DFT results

formula  space group  case  method  DOS within ~0.4 eV of E_F [states/eV per atom]
orthorhombic Ge2 La1 Li1  Pnma  neutral vacancy on the germanium sublattice (4-fold site), 32-atom cell  r2SCAN  0.284